DFT results

According to DD-PBE0, interstitial H in amorphous SnO2 (156-atom sample no. 3, Fermi level at the conduction band minimum, against ½H2) (remark: a learned potential made the glass; not checked against measurements) has a site-minimum formation energy, charge +1 of -1.49 eV and a formation energy at the energetically preferred site for net charge -1, taking only the hydride form for the -1 state of 0.59 eV.

According to HSE06, hydrogen interstitial (H_i) in amorphous Sn-Zn oxide with Sn:Zn = 1:2 (number of atoms: 154, sample index: 3, Fermi level: CBM, reference: ½H2) (remark: a learned potential made the glass; not checked against measurements; includes a lasting rearrangement of the glass) has a formation energy at the energetically preferred site for a hydroxyl beside a pair of trapped electrons, net charge -1 of -0.46 eV.

At the HISS level, hydrogen interstitial (H_i) in amorphous In-Sn oxide with In:Sn = 9:1 (number of atoms: 153, sample index: 4, Fermi level: CBM, reference: ½H2) (remark: a learned potential made the glass; not checked against measurements; includes a lasting rearrangement of the glass) shows a formation energy at the energetically preferred site for a hydroxyl beside a pair of trapped electrons, net charge -1 of 0.68 eV.

According to HISS, an O vacancy in amorphous In-Ga-Zn oxide (In:Ga:Zn = 10:1:1) (177-atom sample no. 5, Fermi level at the conduction band minimum, against ½O2) (remark: a learned potential made the glass; not checked against measurements) has a site-minimum formation energy, charge +2 of 1.95 eV.

According to HSE06 (relaxed in HSE06), hydrogen interstitial (H_i) in amorphous In-W oxide with In:W = 14:1 (sample mean, E_F at the conduction-band edge, referenced to ½H2) (remark: a learned potential made the glass; not checked against measurements; single trapped electrons weren't searched, and may be lower in hybrids) has a site-minimum formation energy, charge +1 of -1.42 eV and a formation energy at the energetically preferred site for net charge -1, taking only the hydride form for the -1 state of 0.87 eV.

According to HSE06 (relaxed in HSE06), H interstitial in 3:1:2 (In:Si:Zn) amorphous In-Si-Zn oxide (sample mean, E_F at the conduction-band edge, referenced to ½H2) (remark: a learned potential made the glass; not checked against measurements) has a site-minimum formation energy, charge +1 of -0.95 eV and a formation energy at the energetically preferred site for net charge -1, taking only the hydride form for the -1 state of 0.45 eV.

At the HISS level, hydrogen interstitial (H_i) in amorphous In-W oxide with In:W = 5:1 (sample mean, E_F at the conduction-band edge, referenced to ½H2) (remark: a learned potential made the glass; not checked against measurements; single trapped electrons weren't searched, and may be lower in hybrids) shows a site-minimum formation energy, charge +1 of -0.67 eV and a formation energy at the energetically preferred site for net charge -1, taking only the hydride form for the -1 state of 0.05 eV.

According to HSE06 (relaxed in HSE06), oxygen vacancy in amorphous gallium–zinc oxide (Ga:Zn atomic ratio 1:5) (number of atoms: 150, sample index: 6, Fermi level: CBM, reference: ½O2) (remark: a learned potential made the glass; not checked against measurements) has a site-minimum formation energy, charge +2 of 2.27 eV.

At the HISS level, interstitial H in amorphous In-Ga-Sn oxide (In:Ga:Sn = 4:1:1) (155-atom sample no. 4, Fermi level at the conduction band minimum, against ½H2) (remark: a learned potential made the glass; not checked against measurements; includes a lasting rearrangement of the glass) shows a formation energy at the energetically preferred site for a hydroxyl beside a pair of trapped electrons, net charge -1 of 0.22 eV.

At the HISS level, oxygen vacancy in amorphous indium–zinc oxide (In:Zn atomic ratio 1:1) (number of atoms: 162, sample index: 3, Fermi level: CBM, reference: ½O2) (remark: a learned potential made the glass; not checked against measurements) shows a site-minimum formation energy, charge 0 of 2.23 eV.

According to HSE06, interstitial H in amorphous In-Hf oxide (In:Hf = 5:1) (mean over samples, Fermi level at the conduction band minimum, against ½H2) (remark: a learned potential made the glass; not checked against measurements) has a site-minimum formation energy, charge +1 of -1.09 eV and a formation energy at the energetically preferred site for net charge -1, taking only the hydride form for the -1 state of 0.86 eV.

At the r2SCAN level, interstitial H in amorphous In2O3 (in cells of 150 atoms) (number of atoms: 150, sample index: 4, Fermi level: CBM, reference: ½H2) (remark: a learned potential made the glass; not checked against measurements; the trap may ionise in a larger cell; includes a lasting rearrangement of the glass) shows a formation energy at the energetically preferred site for a hydroxyl beside a pair of trapped electrons, net charge -1 of 0.58 eV.

At the HSE06 (relaxed in HSE06) level, H interstitial in amorphous InGaZnO4 (cooling rate 3 K/ps) (number of atoms: 168, sample index: 1, Fermi level: CBM, reference: ½H2) (remark: a learned potential made the glass; not checked against measurements) shows a formation energy at the energetically preferred site for net charge -1, taking only the hydride form for the -1 state of 0.77 eV.

At the r2SCAN level, hydrogen interstitial (H_i) in amorphous In-Si oxide with In:Si = 14:1 (number of atoms: 152, sample index: 5, Fermi level: CBM, reference: ½H2) (remark: a learned potential made the glass; not checked against measurements; the trap may ionise in a larger cell; includes a lasting rearrangement of the glass) shows a formation energy at the energetically preferred site for a hydroxyl beside a pair of trapped electrons, net charge -1 of 0.48 eV.